[HSE06] monoclinic gallium oxide, (Li_Ga + Ti_Ga) complex, charge +1, spin 1, on the Ga site with 4 O at a mean 1.84 Å and the Ga site with 6 O at a mean 2.00 Å, about C1 symmetry: net spin on all the Ga atoms = -0.04 electrons, net spin on all the Li atoms = -0.01 electrons, net spin on all the O atoms = 2.05 electrons, net spin on all the Ti atoms = 0.00 electrons